Computed values

amorphous InGaZnO4, In atom (bonded to 5 O and 1 H; to 6 O without the defect; 2.21 Å from the defect) at an O vacancy holding two H (charge +2; as one H on metal and a hydroxyl; the missing O was bonded to 1 In and 2 Ga; nearest metals Ga at 1.9 Å, Ga at 2.1 Å, In at 2.3 Å, Zn at 2.9 Å and Zn at 3.1 Å) by r²SCAN (remark: not checked against measurements; a learned potential made the glass; includes a lasting rearrangement of the glass; without the cell's charged background, about 0.2 eV higher per unit of positive charge; with the core hole its sign may differ) -> initial-state In 1s core-level binding energy shift relative to the In average in the defect-free film 0.44 eV, change in the atom's initial-state In 1s binding energy on introducing the defect 0.40 eV
amorphous SiO2 with 4.1 OH/nm², (1-ethyl-1,4-cyclohexadiene)(ethylbenzene)ruthenium adsorbed, 1.45 nm² supercell by r²SCAN+rVV10 (remark: not checked against measurements; one patch of a glass that a learned potential made; the reference surface relaxed to a lower form; the slab has a lower form) -> energy change on adsorption of the intact molecule (negative if bound) -1.27 eV